Computed values

Task: estimate the HSE06@PBE result for ordered AlP0.5As0.5 in P3m1, No. 156 (under uniaxial strain of -2% in the [0001] direction).
Answer: calculated minimum direct band gap 2.546 eV

Q: What does HSE06+D3(BJ) give for MgCdHF3 in Cmcm?
A: The calculated minimum direct band gap is 6.385 eV.

Q: What does DFT (PBE) give for the potassium rubidium sulfide K5RbS6 in Amm2, No. 38 (biaxially strained by -1.5% in the (100) plane)?
A: The calculated minimum direct band gap is 1.671 eV.

Q: What does WC give for PbCaZr2O6 in Cmmm?
A: The calculated minimum direct band gap is 2.980 eV.